Calculations on the (110) surface of Ba4SbBr5 in C2/m (14.2 Å film) with LDA (remark: doubtful: it includes the strain energy of another functional's geometry) yield a surface energy per unit area of 0.38 J/m2. Calculations on the (0 1 0) surface plane of In₃ScY₂Se₆ in C2/m, no. 12 (18.0-Å-thick slab) with MS1 (remark: doubtful: it includes the strain energy of another functional's geometry) yield a surface energy per unit area of 0.58 J/m2. With HSE06, we obtain for the (0 0 1) surface plane of Nb₄SbSe₈ in F-43m, no. 216 (10.6-Å-thick slab) (remark: doubtful: it includes the strain energy of another functional's geometry) a surface energy per unit area of 0.16 J/m2. With SevenNet-l3i5 (machine-learned potential), we obtain for the (1 1 0) surface plane of AlCo₂Mn in Fm-3m, no. 225 (4.0-Å-thick slab) a surface energy per unit area of 2.09 J/m2. Calculations on the (0 0 1) surface plane of PtGeSb in P2₁/c, no. 14 (11.7-Å-thick slab) with HSEsol (remark: doubtful: it includes the strain energy of another functional's geometry) yield a surface energy per unit area of 1.08 J/m2. With PBEsol, we obtain for the (11-20) surface of B4P3As in P3m1 (4.8 Å film) a surface energy per unit area of 1.79 J/m2. With PBEsol, we obtain for the (1 0 0) surface plane of Ga₂IrTi₅ in I4/mmm, no. 139 (11.3-Å-thick slab) a surface energy per unit area of 2.04 J/m2. With MS1, we obtain for the (0 0 1) surface plane of AlPdY in Pnma, no. 62 (11.5-Å-thick slab) (remark: doubtful: it includes the strain energy of another functional's geometry) a surface energy per unit area of 1.51 J/m2. Calculations on the (0 1 0) surface plane of AlGa₄As₅ in Cm, no. 8 (4.0-Å-thick slab) with r2SCAN yield a surface energy per unit area of 0.59 J/m2. With r2SCAN, we obtain for the (10-11) surface plane of Co₂Ir₃ in R-3m, no. 166 (4.6-Å-thick slab) a surface energy per unit area of 2.77 J/m2. Calculations on the (100) surface of CoNiCu in P4/nmm (4.9 Å film) with LDA (remark: doubtful: it includes the strain energy of another functional's geometry) yield a surface energy per unit area of 3.17 J/m2. Calculations on the (100) surface of Ti2Pt2Pd in P4/mbm (3.6 Å film) with LDA (remark: doubtful: it includes the strain energy of another functional's geometry) yield a surface energy per unit area of 2.31 J/m2.